DFT results

At the DFT (r2SCAN) level, cristobalite-type PNO (#24) (-2% biaxial strain in the (010) plane) shows an a-axis lattice constant of 4.352 angstrom, a cell length b of 4.776 angstrom, a c of 6.875 angstrom, a volumetric mass density of 2.834 g/cm³, a ⟨d_NN⟩ of 1.568 angstrom and a distance from nitrogen to the closest atom in its first coordination shell of 1.559 angstrom. At the DFT (LDA) level, Cs2AuBr (P4/mmm) shows a heat of formation of -1.21 eV atom⁻¹.